Simulation summary

1. tetragonal Sc2CoIn [P4/mmm], biaxially strained by -1% in the (100) plane: r²SCAN N(E) within ~0.2 eV of E_F 0.421 states/eV per atom, average Fermi velocity 4.705 10⁵ m/s, near-E_F spin polarization -0.93 %, maximum local spin moment 1.546 μB, strain energy E_s 1.964 meV per atom, average in-plane stress (σ_xx + σ_yy)/2 (tensile > 0) -1.706 GPa
2. hexagonal YTiNi4Ga2 [P-6m2], in the YScNi4Ga2 lattice: r²SCAN N(E) within ~0.2 eV of E_F 0.712 states/eV per atom
3. monoclinic HfTa2TiN2 [Pm]: vdW-DF-cx (remark: doubtful: it includes the strain energy of another functional's geometry) E_f -1.3 eV atom⁻¹
4. rhombohedral ZnSnS3 [R-3]: LDA (remark: without LO-TO splitting) highest phonon wavenumber at q = 0 (without LO–TO splitting) 366 1/cm
5. Pb2CdS2Se [P-3m1]: PET-OMat-S (machine-learned potential) (remark: without LO-TO splitting) highest phonon wavenumber at q = 0 (without LO–TO splitting) 222 1/cm
6. orthorhombic Bi2OS2 [Ibam]: r²SCAN average electronic part of the relative permittivity 10.77, long-wavelength refractive index n_∞ averaged over polarisation directions 3.282
7. monoclinic InScAlN3 [C2/m]: GGA-PBEsol electron effective mass m* 0.56 m0
8. AgAlS2 [P-4m2]: MACE-MPA-0+D3(BJ) (machine-learned potential) lowest ω_opt(Γ) (< 0 if imaginary) 57.53 1/cm
9. MoRu3 [Pmmn]: r²SCAN total EPC strength λ 0.716, conduction-electron mean free path at 300 K 3.622 nm
10. monoclinic Al2Ga2SiO8 [C2/m]: HSE (remark: doubtful: it includes the strain energy of another functional's geometry) energy of mixing ΔE_mix (reference states: Al4SiO8 and Ga4SiO8, both in space group C2/m) -10.11 meV per atom
11. orthorhombic Mg2CdZnSe2S2 [Amm2]: r2SCAN+D3(BJ)-ATM orientationally averaged effective hole mass (harmonic average) 0.491 m0
12. orthorhombic CoPdAgIn [Pmmm]: rMS-RPBEl V/N 16 A^3/atom